Calculated properties

PBE+D3 run on cuprite-type Ag2O (remark: doubtful: the cell is unstable against strain in DFT) finished: C11 = 68.18 GPa, C12 = 69.51 GPa, C44 = 11.81 GPa
DFT-PBEsol run on SrRu2As2 (I4/mmm), -2% uniaxial strain along [100] finished: volume = 19.0 Å³ per atom